Computed values

r²SCAN ΔSCF run on zinc-blende cadmium telluride [F-43m], Au_Cd, charge -1, atom: Cd with 4 Te at 2.80 to 2.86 Å, 4.6 Å from the defect (remark: such values missed their lab check, which had only other elements) finished: Cd 3d core-level binding energy shift from the defect-free crystal = -0.33 eV, initial-state term of ΔEB(Cd 3d) (defective minus perfect crystal) = -0.30 eV, core-hole screening component of the cadmium 3d XPS chemical shift vs. the defect-free crystal = -0.03 eV
PBEsol on HSE06 geometries run on cubic yttria, (Ca_Y–Ge_Y) defect complex, charge +2, spin 1, on the Y site with 6 O at a mean 2.28 Å and the Y site with 6 O at a mean 2.28 Å, about C1 symmetry, nucleus: Ge with 4 O at 1.78 to 1.80 Å, part of the defect, 2.91 Å from the atom with the most spin finished: e²qQ/h of ⁷³Ge = 11.9 MHz, N↑ − N↓ in the atom's Voronoi cell = -0.005 electrons
ωB97M-V with measured sublimation enthalpies run on reaction Ir(EtCp)(chd)(g) + 7/2 N2H4(g) → Ir(s) + C6H6(g) + 7 HCN(g) + 9 H2(g), chd: 1,3-cyclohexadiene (remark: this method missed its lab check) finished: ΔrH(298 K) = 5.92 eV
DD-PBE0 on HSE06 geometries run on ferroelectric orthorhombic hafnia, (F_O–F_O) defect complex, charge +1, spin 1/2, on the O site with 3 Hf at a mean 2.10 Å and the O site with 3 Hf at a mean 2.10 Å, about C1 symmetry, nucleus: F with 3 Hf at 2.14 to 2.31 Å, part of the defect, 2.31 Å from the atom with the most spin (remark: this charge is never the stable one; the electron may be partly the host's own) finished: a_iso(¹⁹F) = 181 MHz, ¹⁹F dipolar hyperfine coupling T (A∥ = A_iso + 2T) = 32.7 MHz, N↑ − N↓ in the atom's Voronoi cell = 0.072 electrons
PBEsol run on clean (100) surface of copper, band of the symmetric C-H stretch of CH3 bonded to N (2 modes per cell) at the reacting site after the step SiMe3(NMe2) → SiMe3* + NMe2*, 1.0 nm² cell (remark: the product may have lower forms) finished: average bond length for the stretching mode = 1.115 Å
r2SCAN run on niobium disilicide [P6_222], Pd_i migration (remark: not checked against measurements) finished: activation energy for migration in the [100] direction = 1.34 eV, barrier to long-range 3D migration = 1.68 eV, solution energy at the highest saddle point, relative to bulk Pd = 3.96 eV
RPBE//r²SCAN+rVV10 run on β-ZrF4(100), ligand transfer F* + GaCl3 → Cl* + GaFCl2, which hands Cl to a top Zr atom (originally bonded to 6 F), 1.54 nm² cell (remark: r2SCAN+rVV10 missed its lab check on barriers; a higher saddle may lie on the way) finished: ΔE‡ relative to the adsorbed state = 0.56 eV, relative energy of the transition state, with the separated reactants as zero = 0.68 eV, reverse activation barrier relative to the adsorbed products = 0.12 eV, overall barrier height with desorption, max(Ej − Ei) for state j after state i = 0.72 eV
transition-state theory on RPBE with PBEsol's prefactor run on single Sb adatom at an A step (with a square microfacet) of Pd(111) (remark: the same calculation in r2SCAN+rVV10 missed its lab check on barriers; the slab's magnetism may be an artefact; the prefactor is assumed, and may be tenfold off) finished: push-out rate per path for descending the step at 25 °C = 5.3e+10 s⁻¹
HSE06 run on 4H-SiC [P63mc], As on Si's site next to Be on Si's site, 4H polytype, charge 0, spin 1/2, on the hexagonal site of Si and the quasi-cubic site of Si, about C1 symmetry, nucleus: Si with 4 C at 1.86 to 1.90 Å, 1.86 Å from the atom with the most spin, the 3rd highest in isotropic coupling's size of 3 such (remark: the isotropic part lacks core polarization) finished: weakest principal silicon-29 hyperfine coupling = 24.6 MHz, intermediate-magnitude principal value of the ²⁹Si hyperfine tensor = 24.7 MHz, ²⁹Si HF tensor principal value Aii (largest in magnitude) = 26.3 MHz
r²SCAN+rVV10 run on NH2/NH-terminated a-Si3N4 (4.3 NH2 nm⁻², 4.3 NH nm⁻²), etch step (*N)2(*NH)Si(NH2) + HF(g) + H2O(g) → (*N)2SiF(NH2)···*NH2 + H2O(g) (HF adding across the Si-N back bond (to *NH), with H2O as the proton's relay), at the Si that starts bonded to N at 1.71, N at 1.71, N at 1.81 and N at 1.85 Å, 1.16 nm² cell (remark: its edge-sharing tetrahedra may be unusually reactive; one patch of a glass that a learned potential made; one site of one small amorphous model; other bonds change too; the surface is metastable, as it has a lower form) finished: zero-point correction ΔE_ZPE to the energy of reaction from isolated reactants to isolated products = 0.15 eV
RPBE ΔSCF on r²SCAN+rVV10 geometries run on clean (111) surface of platinum, surface Pt atom (bonded to 9 Pt, and to Br of the adsorbate; level with the adsorbate-free surface's top heavy atom; one of 3 alike) beside reacted HBr (split into Br (on Pt) and H (on Pt)), coverage 0.94 per nm² (remark: other products may be lower) finished: Pt 4f7/2 core-level binding energy relative to EF (calibrated against one experimental peak) = 70.95 eV, XPS chemical shift of Pt 4f7/2 from the substrate component = -0.11 eV
LAK on r²SCAN geometries run on amorphous InGaZnO4, Ga atom (bonded to 4 O; to 5 O without the defect; 2.02 Å from the defect) at an O vacancy with one H 2.3 Å away (charge +1; as H on metal; the missing O was bonded to 1 In, 1 Ga and 2 Zn; the metals nearest to the vacant site are Ga at 2.0 Å, Zn at 2.2 Å, Zn at 2.4 Å, In at 3.0 Å and Ga at 3.1 Å) (remark: such values missed their lab check; a learned potential made the glass) finished: ⁷¹Ga QCC (C_Q) = 32.2 MHz
PBEsol run on t-HfO2 (P42/nmc) with 12.5% La on cation sites and compensating O vacancies on 3.12% of O sites, the dopants filling successive adjacent cation planes perpendicular to the a axis of the polar phase, stress-free, Hf28La4O62 cell (remark: the same calculation in r2SCAN+rVV10 missed its lab check; the tetragonal cell is distorted, and is tetragonal only on average; linear only in small fields) finished: mean strain-clamped static permittivity, electronic plus ionic = 32.1, smallest principal component of the clamped static dielectric tensor = 27.7, intermediate principal low-frequency dielectric constant at constant strain, ionic plus electronic = 30.2, largest eigenvalue of the static dielectric tensor at fixed strain = 38.3
binary-encounter-Bethe (BEB) theory on G0W0 levels//ωB97X-D3(BJ) run on gaseous SnH2(NCMe), name: (acetonitrile)dihydridotin (remark: this method missed its lab check) finished: peak total electron-impact ionisation cross-section = 12.5 Å²
r²SCAN on r²SCAN+rVV10 geometries run on amorphous SiO2 surface with OH at an areal density of 4.1 nm⁻², O atom (in C2H7O2Si; bonded to C and Si; accepting an H bond from O) of the adsorbed product of the step O-SiMe(OMe)2* + H2O → O-SiMe(OH)(OMe)* + MeOH (earlier: SiMe(OMe)3 binds at O-H and loses OMe as MeOH), coverage 0.69 per nm² (remark: one small patch, and a learned potential made the glass; the surface is metastable, as it has a lower form; the product may have lower forms) finished: atoms-in-molecules (AIM) charge on O in the ground state = -1.38 e, q_Bader(O) with the core hole (hole charge included) = -0.78 e, core-hole-induced increase in the adsorbate's Bader electron count (overestimates CT) = 0.11
optB88-vdW on rev-vdW-DF2 geometries run on bare GaN(10-10), ordered monolayer of the thiol C11H25NS (R-SH → RS* + H*, R = 11-aminoundecyl, H* on a surface anion), 4.06 molecules per nm², 2 per cell (remark: not checked against measurements) finished: average reaction energy per adsorbate (uncoated surface and gas as reference, negative = favourable) = -4.16 eV